Computed values

Measurements on unstrained NaH (B1, Fm-3m) find a refractive index of 1.47 (at 589 nm). With PBEsol, we obtain for NaH in Fm-3m (-2.4% uniaxial strain along [001]) a lowest zone-centre optic mode frequency (negative when imaginary) of 500.5 cm-1, a mean high-frequency relative permittivity of 3.246, an isotropically averaged refractive index n(λ → ∞) of 1.802 and a birefringence (ne − no) of -0.018. Calculations on Mo1 N3 Ta1 W1 in P3m1, no. 156 with PET-MAD-S 1.6 (machine-learned potential) yield a lowest zone-centre optic mode frequency (negative when imaginary) of 77.62 cm-1. With MACE-MPA-0 (machine-learned potential), we obtain for S8 Sn2 W1 Zr1 in C2/m, no. 12 a lowest zone-centre optic mode frequency (negative when imaginary) of 22.74 cm-1. Calculations on Ga5AlP4As2 in Cm with GFN1-xTB (tight binding) yield a lowest zone-centre optic mode frequency (negative when imaginary) of 58.78 cm-1. With PBEsol, we obtain for Al1 In1 P1 Sb1 in P3m1, no. 156 (on the lattice of InAlAsSb) a lowest zone-centre optic mode frequency (negative when imaginary) of 49.17 cm-1. With PET-MAD-S 1.6 (machine-learned potential), we obtain for AuCu3InBi in P-6m2 a lowest zone-centre optic mode frequency (negative when imaginary) of -44.70 cm-1. Calculations on O6 Sc2 Sr1 Zr1 in P4/mmm, no. 123 with SevenNet-0+D3(BJ) (machine-learned potential) yield a lowest zone-centre optic mode frequency (negative when imaginary) of -296.9 cm-1. With PBEsol, we obtain for Cd1 Cu2 S4 Ti1 in I-42m, no. 121 (-2.25% biaxial strain in the (110) plane) a lowest zone-centre optic mode frequency (negative when imaginary) of 51.30 cm-1. Calculations on Cu1 Th2 in I4/mcm, no. 140 with r2SCAN yield a lowest zone-centre optic mode frequency (negative when imaginary) of 27.55 cm-1. Calculations on ordered Ge0.25Si0.75 in P2/m, no. 10 (-2.4% biaxial strain in the (100) plane, other dimensions held) with PBEsol yield a lowest zone-centre optic mode frequency (negative when imaginary) of 70.20 cm-1. With Stillinger-Weber (force field), we obtain for 4H-ZnS a lowest zone-centre optic mode frequency (negative when imaginary) of 56.85 cm-1. With EAM (force field), we obtain for Zr2Ti2CoPt in C2/m a lowest zone-centre optic mode frequency (negative when imaginary) of 32.85 cm-1.